Calculations on Sc3FeAl3Si2 (space group #189) with r2SCAN yield a principal component of the electric field gradient at the scandium site of 1.08 ×10²¹ V/m², a scandium electric field gradient (EFG) asymmetry parameter of 0.38, a Sc quadrupolar coupling magnitude of 5.76 MHz, a highest Sc NQR frequency of 1.22 MHz, a principal component of the electric field gradient at the iron site of -0.94 ×10²¹ V/m² and an iron electric field gradient (EFG) asymmetry parameter of 0.00.
Calculations on Sr4Fe3IrO12 (space group #83) with r2SCAN+U yield a computed band-gap energy of 0.42 eV.
With r2SCAN+rVV10, we obtain for C10H16O4 (space group #2) an average volume of carbon atoms by Bader partitioning of 7.0 Å3, an average volume of hydrogen atoms by Bader partitioning of 5.7 Å3 and an average volume of oxygen atoms by Bader partitioning of 14.4 Å3.
Calculations on AgCu3Ni4O12 (space group #204) with r2SCAN yield a mean combined spin moment of each Ni atom and the polarization it induces of 0.53 μ_B.
Calculations on RaCeN2 (space group #194) with r2SCAN yield a computed band-gap energy of 0.99 eV.
Calculations on Rb2NaPBr6 (space group #225) with r2SCAN + spin-orbit coupling yield a valence-band spin-splitting energy of 0.00 meV, a valence-band spin-splitting coefficient α of 0.00 eV Å, a spin splitting of the conduction band of 0.00 meV and a conduction-band spin-splitting coefficient α of 0.00 eV Å.
With r2SCAN, we obtain for SrAu2InAl (space group #129) an electronic density of states N(E_F) with SO coupling of 0.42 per eV per atom.
Calculations on Zr5B2Te (space group #140) with r2SCAN yield a mean net atomic charge of Zr from Bader analysis of 1.07 e, a mean net atomic charge of B from Bader analysis of -1.77 e and a mean net atomic charge of Te from Bader analysis of -1.81 e.
Calculations on BaBAsS4 (space group Pnma) with r2SCAN+rVV10 yield an energy spacing of the two uppermost valence bands of 0.00 eV.
Calculations on BaHf3N4 (space group #194) with r2SCAN yield a reflectance at 450 nm of 12 %, a reflectance at 550 nm of 30 %, a reflectance at 633 nm of 70 % and a reflectance at 650 nm of 72 %.
Calculations on La4NiCu3 (space group #25) with r2SCAN yield a formation energy per atom of -0.18 eV/atom.
With r2SCAN, we obtain for La3Ni2Si2 (space group Immm) an elastic constant C44 of 12.3 GPa, an elastic constant C55 of 19.0 GPa and an elastic constant C66 of 38.4 GPa.
With r2SCAN, we obtain for MgZnS2 (space group P-4m2) a formation energy per atom of -1.30 eV/atom.
Calculations on Mn3SnBr8 (space group #166) with r2SCAN+U+rVV10 yield an in-plane (ab) electron effective mass of 1.8 m₀.
Calculations on PdAu2Bi (space group #123) with r2SCAN yield a plasma frequency of 6.15 eV, a v_F,rms of 9.00 ×10⁵ m/s, a λ × ρ_0 of 12.2 ×10⁻¹⁶ Ω m², a min. plasma freq. of 5.65 eV, a largest principal value of ω_p of 7.05 eV and a figure of merit ρλ along the optimal transport axis of 9.46 ×10⁻¹⁶ Ω m².
Calculations on Am2TaVO6 (space group #14) with r2SCAN+U yield a principal component of the electric field gradient at the tantalum site of -3.40 ×10²¹ V/m², a tantalum electric field gradient (EFG) asymmetry parameter of 0.52, a Ta quadrupolar coupling magnitude of 261 MHz, a highest Ta NQR frequency of 54.3 MHz, a principal component of the electric field gradient at the vanadium site of 0.45 ×10²¹ V/m² and a vanadium electric field gradient (EFG) asymmetry parameter of 0.94.
Calculations on La3YbCu2O8 (space group #99) with r2SCAN+U yield a V/N of 13.7 Å³/atom.
Calculations on PbFeCr2F8 (space group P-1) with r2SCAN+U yield an electron occupation of the 3d subshell per chromium atom of 4.3, a VBM-referenced center of mass of the occupied Cr 3d partial DOS of -1.27 eV, an electron occupation of the 2p subshell per fluorine atom of 5.7 and a VBM-referenced center of mass of the occupied F 2p partial DOS of -5.47 eV.
With r2SCAN, we obtain for Ag8Te (space group #139) a silver 4d density of states at the Fermi energy per eV per silver atom of 0.041, a tellurium 5s density of states at the Fermi energy per eV per tellurium atom of 0.020 and a tellurium 5p density of states at the Fermi energy per eV per tellurium atom of 0.47.
Calculations on Ba6N3HBr2 (space group #164) with r2SCAN+rVV10 yield a computed direct gap E_g^dir of 1.27 eV.
Calculations on BaNiCuGe2 (space group #119) with r2SCAN yield a distance between the nearest copper and germanium atoms of 2.38 Å, a distance between the nearest nickel and germanium atoms of 2.38 Å and a distance between the nearest barium and germanium atoms of 3.48 Å.
With r2SCAN, we obtain for VNi5Al4 (space group #123) a ρλ along the worst axis of 15.9 ×10⁻¹⁶ Ω m².
With r2SCAN+rVV10, we obtain for In2GaF5 (space group #107) an electron occupation of the 5s subshell per indium atom of 1.7, a VBM-referenced center of mass of the occupied In 5s partial DOS of -1.44 eV, an electron occupation of the 5p subshell per indium atom of 0.5, a VBM-referenced center of mass of the occupied In 5p partial DOS of -3.51 eV, an electron occupation of the 4s subshell per gallium atom of 0.4 and a VBM-referenced center of mass of the occupied Ga 4s partial DOS of -7.72 eV.
Calculations on titanium(III) fluoride (space group #15) with r2SCAN+U yield a computed direct gap E_g^dir of 1.50 eV.